aluminium nitride, La_Al, neutral charge state | HSE06 (partly with r2SCAN force constants) + T-matrix (remark: not checked against measurements; from a small supercell, whose images affect the defect strongly) | minimum resonant phonon-scattering frequency, sharp or broad, from the phase shifts δ(ω) 2.7 THz
elemental silicon, Sn_Si, neutral charge state | PBEsol (partly with r2SCAN force constants) + T-matrix (remark: not checked against measurements) | minimum resonant phonon-scattering frequency, sharp or broad, from the phase shifts δ(ω) 2.4 THz
4H-SiC (P63mc), Pb on Si's site, 4H polytype, hexagonal (h) Si site, neutral | PBEsol (partly with r2SCAN force constants) + T-matrix (remark: not checked against measurements; from a small supercell, whose images affect the defect strongly) | minimum resonant phonon-scattering frequency, sharp or broad, from the phase shifts δ(ω) 3.3 THz
rhombohedral IGZO (R3m, No. 160), As_Zn, ordered host, defect in charge state +3 | HSE06 (partly with r2SCAN force constants) + T-matrix (remark: not checked against measurements; the defect's scattering is probably a little low; a charged defect's resonance can depend on the cell's size; the real, disordered material conducts heat much less well) | minimum resonant phonon-scattering frequency, sharp or broad, from the phase shifts δ(ω) 2.3 THz
c-boron nitride, C_i, q = -1, 1 unpaired spin | r2SCAN + T-matrix (remark: not checked against measurements; the defect's scattering is probably a little low; a charged defect's resonance can depend on the cell's size; leaves out scattering by the defect's spin or reorientation) | minimum resonant phonon-scattering frequency, sharp or broad, from the phase shifts δ(ω) 8.2 THz
corundum (aluminum(III) oxide), Ru_Al, in the q = -1 charge state | HSE06 (partly with r2SCAN force constants) + T-matrix (remark: not checked against measurements; the defect's scattering is probably a little low; a charged defect's resonance can depend on the cell's size) | minimum resonant phonon-scattering frequency, sharp or broad, from the phase shifts δ(ω) 8.6 THz
zinc monoxide, Sr_Zn, neutral charge state | r2SCAN + T-matrix (remark: not checked against measurements) | minimum resonant phonon-scattering frequency, sharp or broad, from the phase shifts δ(ω) 1.8 THz